Within DFT (PBE), Mo₂CrAs [I222] is found to have a magnetization M of 0.00 μB/atom.

Bi₂TaOsO₈ [I4̄] was studied in revPBE, where its magnetization M equals 0.07 μB/atom.

Within DFT (PBEsol), Mn3Pt [P-4m2] (-0.75% biaxial strain in the (001) plane) is found to have a magnetization M of 0.00 μB/atom.

manganese monoxide [P4₂/mmc] was studied in DFT (PBE) (remark: not the ground state), where its magnetization M equals 1.71 μB/atom.

Within PBE+U, EuIr₂In₉ [P6/mmm] is found to have a magnetization M of 0.60 μB/atom.

FeNi₂O₃ [P3̄m1] ((101̄0) plane strained biaxially by +1.6%, remaining dimensions unchanged) was studied in DFT (PBE) (remark: not the ground state), where its magnetization M equals 1.32 μB/atom.

Within PW91, VHfTaS₆ [P3m1] is found to have a magnetization M of 0.12 μB/atom.

SmGd [P63/mmc] was studied in DFT (PBEsol), where its magnetization M equals 7.01 μB/atom.

Within HSE06 hybrid DFT, SrBi₂TiO₆ [P4/mmm] is found to have a magnetization M of 0.22 μB/atom.

Within DFT-LDA, spinel ZnNi₂O₄ is found to have a magnetization M of 0.27 μB/atom.

Within DFT (PBE), MnFePtNi₉ [P4mm] (+2.4% [110]/[001] shear strain) is found to have a magnetization M of 1.01 μB/atom.

ErNi₄Ag [F4̄3m] was studied in DFT (PBEsol) (remark: doubtful), where its magnetization M equals 0.66 μB/atom.

Experiment gives MnSb (P63/mmc) a saturation moment per atom of 1.76 μB (extrapolated to 0 K). NiAs-type MnSb [P63/mmc] (spins alternating (0001) planes) was studied in MS2, where its magnetization M equals 0.00 μB/atom.

ZrMoTi₂O₈ [C222] was studied in revPBE, where its magnetization M equals 0.16 μB/atom.

Within DFT (PBEsol), MnTaPSb [P3m1] (P = 2 GPa) is found to have a magnetization M of 0.45 μB/atom.

CdMnSeTe [I-4m2] was studied in DFT (PBE) (remark: not the ground state), where its magnetization M equals 1.25 μB/atom.

Within PBE+U, Ba₄Ni₆MoO₁₆ [Fmm2] is found to have a magnetization M of 0.00 μB/atom.

K₂MnAs₂O₇ [P4̄2₁m] was studied in PBE+U, where its magnetization M equals 0.00 μB/atom.

Within DFT (PBE), Ca₂CrO₄ [I4/mmm] is found to have a magnetization M of 0.28 μB/atom.

Within r2SCAN meta-GGA, MoReTe4 [P-6m2] is found to have a magnetization M of 0.15 μB/atom.

Within r2SCAN meta-GGA, LiNiSn₂O₆ [C2/c] is found to have a magnetization M of 0.10 μB/atom.

Within r2SCAN meta-GGA, LaRh4Co3O12 [Im-3] is found to have a magnetization M of 0.10 μB/atom.

Within r2SCAN meta-GGA, KNaMnF6 [P321] is found to have a magnetization M of 0.33 μB/atom.

MnSe [P63/mmc] (+1% uniaxial strain along [0001], other dimensions held) was studied in DFT-LDA, where its magnetization M equals 0.00 μB/atom.

Within DFT (PBEsol), NiCu [Pmmn] (+0.75% biaxial strain in the (001) plane) is found to have a magnetization M of 0.14 μB/atom.

Experimentally, unstrained Ni (Fm-3m) has a saturation moment per atom of 0.6 μB (bulk). Within revTPSS, Ni [Fm-3m] (+1.5% biaxial strain in the (111) plane) is found to have a magnetization M of 0.67 μB/atom.

Within DFT (PBE), YMnBi2 [I4/mmm] is found to have a magnetization M of 0.98 μB/atom.

Li₃CuF₆ [Pna2₁] was studied in DFT (PBE), where its magnetization M equals 0.20 μB/atom.

Eu₂ZnAl₃ [R3̄m] was studied in SCAN, where its magnetization M equals 2.37 μB/atom.

TaWCo [P3m1] (on the lattice of TaWMo) was studied in DFT (PBE), where its magnetization M equals 0.33 μB/atom.

Within DFT (PBE), sodium ferrate [Cmcm] (under biaxial strain of -0.8% in the (001) plane) is found to have a magnetization M of 0.29 μB/atom.

Within DFT (PBE), NaCl-type chromium monocarbide is found to have a magnetization M of 0.70 μB/atom.